Calculated properties

When TaNbAs4 in P2/m (1 + 1 superlattice) is calculated with r2SCAN meta-GGA, the average distance between Nb and its 11 nearest neighbours is 2.866 Å and the average distance between Ta and its 11 nearest neighbours is 2.863 Å. When NbMoAs4 in P2/c (2 + 2 superlattice) is calculated with r2SCAN meta-GGA, the average distance between Nb and its 11 nearest neighbours is 2.855 Å and the average distance between Mo and its 11 nearest neighbours is 2.819 Å.